DFT results

Rh2CoScC (space group P4/mmm, tetragonal)
functional: DFT (r2SCAN)
CIE L*: 78
CIELAB a*: -1
colour coordinate b*: 0.00
C* value in CIELAB color space: 1

Y6P3SeS2 (space group C2/m)
functional: DFT (r2SCAN)
CIE L*: 42
CIELAB a*: -10
colour coordinate b*: -21
C* value in CIELAB color space: 24